First-principles data

* rhombohedral BiZn₆IO₁₂ (R3̄): fully quasi-harmonic phonons in HSE06 (with r2SCAN's k-mesh correction) full-QHA orientation-averaged linear expansion coefficient αL at 300 K with the HSE06 hybrid functional 7.9 10⁻⁶/K